Computed values

r2SCAN+rVV10 gives the reaction Hf(NMe2)4 → C8H23HfN4* + H* (by C-H scission; Hf(NMe2)4 = tetrakis(dimethylamido)hafnium) at a full inhibitor layer of isopropanol (bound by iPrOH → C3H7O* + ½ H2; 3.8 per nm²) on bare Ru(0001) (1.57 nm² cell) (remark: an unconfirmed saddle; the inhibitors move aside, over an unknown barrier) a Bader charge of the reacting Ru atom at the transition state of 0.05 e, a Bader charge of the reacting C atom at the transition state of 0.29 e and a Bader charge of the reacting H atom at the transition state of -0.09 e.